DFT results

Q: What does HSE06 hybrid DFT give for an O atom (bonded to 1 Si at 1.64 Å, 1 Hf at 2.21 Å and 1 Zr at 2.21 Å; 4.5 Å from the defect's centre; 0.9 Å into the amorphous Hf0.5Zr0.5O2 from the interface) at an O vacancy (charge 0; 3.1 Å into the amorphous SiO2 from the interface) in a stack of amorphous Hf0.5Zr0.5O2/amorphous SiO2 heterostructure (remark: one small model of the interface)?
A: The ground-state O partial charge from intrinsic atomic orbitals is -0.86 e.